DFT results

* BaMg3 (space group Cmcm, #63): DFT (r2SCAN) free-carrier plasma energy without interband screening 3.32 eV, smallest principal Drude plasma energy ħω_p 3.05 eV, ħω of the lowest plasmon 9.04 eV, −Re(ε)/Im(ε) at a wavelength of 633 nm 0.82, solar absorptance of an opaque sample 30 %, T_lum (film thickness 10 nm) 28 %
* BaPtZn (space group Pnma, #62): DFT (r2SCAN) free-carrier plasma energy without interband screening 3.27 eV, smallest principal Drude plasma energy ħω_p 2.82 eV, ħω of the lowest plasmon 9.61 eV, −Re(ε)/Im(ε) at a wavelength of 633 nm 0.39, solar absorptance of an opaque sample 46 %, T_lum (film thickness 10 nm) 39 %
* Ca3YHf2As6 (space group C2/m): DFT (r2SCAN) free-carrier plasma energy without interband screening 2.64 eV, smallest principal Drude plasma energy ħω_p 2.10 eV, ħω of the lowest plasmon 16.25 eV, solar absorptance of an opaque sample 61 %, T_lum (film thickness 10 nm) 37 %, hyperbolic spectral bandwidth Δ(ħω) 0.00 eV
* VCrB (space group Cmcm, #63): DFT (r2SCAN) free-carrier plasma energy without interband screening 1.97 eV, smallest principal Drude plasma energy ħω_p 1.50 eV, ħω of the lowest plasmon 11.88 eV, solar absorptance of an opaque sample 42 %, T_lum (film thickness 10 nm) 14 %, hyperbolic spectral bandwidth Δ(ħω) 0.00 eV
* YMg7Cu5 (space group Imm2, #44): DFT (r2SCAN) free-carrier plasma energy without interband screening 4.11 eV, smallest principal Drude plasma energy ħω_p 3.80 eV, ħω of the lowest plasmon 11.93 eV, −Re(ε)/Im(ε) at a wavelength of 633 nm 1.3, solar absorptance of an opaque sample 25 %, T_lum (film thickness 10 nm) 35 %
* Y4Ag2In5 (space group P2/m, #10): DFT (r2SCAN) free-carrier plasma energy without interband screening 3.90 eV, smallest principal Drude plasma energy ħω_p 3.14 eV, ħω of the lowest plasmon 12.22 eV, −Re(ε)/Im(ε) at a wavelength of 633 nm 0.07, solar absorptance of an opaque sample 41 %, T_lum (film thickness 10 nm) 29 %
* Pd7InBi2As2 (space group C2/m, #12): DFT (r2SCAN) free-carrier plasma energy without interband screening 4.15 eV, smallest principal Drude plasma energy ħω_p 2.43 eV, ħω of the lowest plasmon 13.72 eV, −Re(ε)/Im(ε) at a wavelength of 633 nm 0.62, solar absorptance of an opaque sample 32 %, T_lum (film thickness 10 nm) 22 %
* Y2Rh2Zn (space group Immm, #71): DFT (r2SCAN) free-carrier plasma energy without interband screening 4.22 eV, smallest principal Drude plasma energy ħω_p 3.60 eV, ħω of the lowest plasmon 12.22 eV, solar absorptance of an opaque sample 45 %, T_lum (film thickness 10 nm) 32 %, hyperbolic spectral bandwidth Δ(ħω) 0.00 eV
* MgAu6Ge (space group I4/mmm, #139): DFT (r2SCAN) free-carrier plasma energy without interband screening 6.30 eV, smallest principal Drude plasma energy ħω_p 5.57 eV, −Re(ε)/Im(ε) at a wavelength of 633 nm 0.75, solar absorptance of an opaque sample 29 %, T_lum (film thickness 10 nm) 27 %, hyperbolic spectral bandwidth Δ(ħω) 0.00 eV
* ZrCo2RuB (space group P4/mmm, #123): DFT (r2SCAN) free-carrier plasma energy without interband screening 2.66 eV, smallest principal Drude plasma energy ħω_p 2.16 eV, ħω of the lowest plasmon 14.79 eV, solar absorptance of an opaque sample 48 %, T_lum (film thickness 10 nm) 15 %, hyperbolic spectral bandwidth Δ(ħω) 0.00 eV
* Co2NiPd (space group P4/nmm): DFT (r2SCAN) free-carrier plasma energy without interband screening 6.44 eV, smallest principal Drude plasma energy ħω_p 5.53 eV, −Re(ε)/Im(ε) at a wavelength of 633 nm 0.63, solar absorptance of an opaque sample 27 %, T_lum (film thickness 10 nm) 19 %, hyperbolic spectral bandwidth Δ(ħω) 0.00 eV
* ordered ScGa1.5Al0.5 (space group P63/mmc, #194): DFT (r2SCAN) free-carrier plasma energy without interband screening 4.18 eV, smallest principal Drude plasma energy ħω_p 4.04 eV, ħω of the lowest plasmon 14.81 eV, solar absorptance of an opaque sample 42 %, T_lum (film thickness 10 nm) 17 %, hyperbolic spectral bandwidth Δ(ħω) 0.00 eV
* Li5Sr2Ag5 (space group Pmmm): DFT (r2SCAN) free-carrier plasma energy without interband screening 4.66 eV, smallest principal Drude plasma energy ħω_p 4.14 eV, ħω of the lowest plasmon 4.18 eV, extent of the optically clear region above the plasmon energy 0.06 eV, −Re(ε)/Im(ε) at a wavelength of 633 nm 2.1, solar absorptance of an opaque sample 20 %
* Sc4CNS2 (space group P-3m1, #164): DFT (r2SCAN) free-carrier plasma energy without interband screening 3.13 eV, smallest principal Drude plasma energy ħω_p 0.94 eV, ħω of the lowest plasmon 1.17 eV, threshold photon energy ħω_ib for interband absorption 0.43 eV, extent of the optically clear region above the plasmon energy 0.28 eV, solar absorptance of an opaque sample 64 %
* BaPd3Ag9 (space group C2/m, #12): DFT (r2SCAN) free-carrier plasma energy without interband screening 4.77 eV, smallest principal Drude plasma energy ħω_p 4.63 eV, −Re(ε)/Im(ε) at a wavelength of 633 nm 0.67, solar absorptance of an opaque sample 34 %, T_lum (film thickness 10 nm) 39 %, hyperbolic spectral bandwidth Δ(ħω) 0.00 eV
* Y2Mg3Au4 (space group P-3m1, #164): DFT (r2SCAN) free-carrier plasma energy without interband screening 4.72 eV, smallest principal Drude plasma energy ħω_p 4.00 eV, ħω of the lowest plasmon 11.76 eV, −Re(ε)/Im(ε) at a wavelength of 633 nm 0.87, solar absorptance of an opaque sample 32 %, T_lum (film thickness 10 nm) 38 %